First-principles data

- pristine amorphous HfO2 surface, etch step SF4(g) → 2 F (each on 1 Hf) + SF2 (on 1 O) (SF4 breaking its S-F bond), 1.19 nm² cell: rev-vdW-DF2//r2SCAN+rVV10 (remark: not checked against measurements; one patch of a glass that a learned potential made) product energy with respect to the separated reactants -3.27 eV
- Rh(CH2CHCH2)* + H* -> Rh* + CH3CHCH2* on rhodium(111): r2SCAN+rVV10//rev-vdW-DF2 (remark: this method puts whole depositions too far uphill; the slab's lower magnetic state isn't used) energy of reaction with all species adsorbed separately 0.57 eV
- clean TiN (100) facet, reaction SiH3(nBu) → C4H11Si* + H* (by C-H scission, with the H going to the surface's N; SiH3(nBu) = butylsilane), 1.16 nm² cell: RPBE//r2SCAN+rVV10 (remark: not checked against measurements) reaction energy to the adsorbed products relative to the separated reactants (annealed surface) 1.71 eV
- CH3OH* → CH2OH* + H* on Ru(10-11): RPBE//rev-vdW-DF2 (remark: not checked against measurements) energy of reaction with all species adsorbed separately -0.10 eV
- dissociation of adsorbed MoCl4 into MoCl3* and Cl* on Si-terminated Mo3Si(110): optB88-vdW//rev-vdW-DF2 (remark: this method puts whole depositions too far uphill) energy of reaction with all species adsorbed separately -0.40 eV
- reaction PhEt* → cyclo[C(CHCH3)CHCHCHCHCH]* + H* on Mo(321), PhEt: ethylbenzene: r2SCAN+rVV10//rev-vdW-DF2 (remark: not checked against measurements) energy of reaction with all species adsorbed separately -1.07 eV
- Pt(CH3)2(CO)2* → Pt(CH3)2(CO)* + CO* on Si-terminated PtSi(011) (lattice parameters b < a < c): optB88-vdW//rev-vdW-DF2 (remark: this method puts whole depositions too far uphill) energy of reaction with all species adsorbed separately 0.14 eV
- bare W(110), reaction Ru(tmm)(CO)3 → Ru(tmm)(CO)3* (between the inhibitors; Ru(tmm)(CO)3 = tricarbonyl(trimethylenemethane)ruthenium) at a full inhibitor layer of butanal (bound by butanal → C4H7O* + ½ H2; 4.0 per nm²), less one molecule per cell,, 1.48 nm² cell: r2SCAN+rVV10 (remark: not checked against measurements; the inhibitors move aside, over an unknown barrier) ΔE, separated reactants → adsorbed products -2.45 eV
- a-Al2O3 with an OH site density of 7.2 sites/nm², reaction O-H* + SiMe3(NMe2) → O-SiMe3* + HNMe2 (SiMe3(NMe2) = (dimethylamino)trimethylsilane), 1.11 nm² cell: ωB97M-V//r2SCAN+rVV10 (remark: not checked against measurements; one patch of a glass that a learned potential made; the slab has a lower form) reaction energy from the separated reactants to the separated products -1.07 eV
- a-Si3N4 with 4.3 NH2/nm² and 4.3 NH/nm², reaction Ru(dmbd)(CO)3 → Ru(dmbd)(CO)2* + CO (Ru(dmbd)(CO)3 = tricarbonyl(2,3-dimethylbutadiene)ruthenium), 1.16 nm² cell: HSE06-D3(BJ)//r2SCAN+rVV10 (remark: not checked against measurements; its edge-sharing tetrahedra may be unusually reactive; one patch of a glass that a learned potential made; the slab has a lower form) ΔE, separated reactants → adsorbed products -0.15 eV, reaction energy from the separated reactants to the separated products 0.03 eV, product desorption energy 0.18 eV
- clean Cu(111), reaction HfCl4 → HfCl3* + Cl* at a full inhibitor layer of ethanethiol (bound by EtSH → C2H5S* + ½ H2; 6.1 per nm²), 1.48 nm² cell: r2SCAN+rVV10 (remark: not checked against measurements; a product has no bond to the surface, and might desorb; includes a rearrangement of the surface; the inhibitors move aside, over an unknown barrier) ΔE, separated reactants → adsorbed products 0.04 eV
- hydrogenated amorphous silicon carbonitride (SiCN:H) with 39% H (modelled as Si36N22C28H54), reaction Si-H + CH3OH → Si-OCH3 + H2 of one molecule with one Si-H bond, at one 1.49 Å bond picked as typical, with the attacked Si bonded to 2 H and 2 C, and the leaving H to 1 Si: r2SCAN on r2SCAN+rVV10 geometries (remark: the same calculation in r2SCAN+rVV10 missed its lab check on reaction energies; the glass is a bond-switching model) ΔEr (free gas + empty glass → reacted glass + free gaseous byproduct, < 0 if favorable) -0.74 eV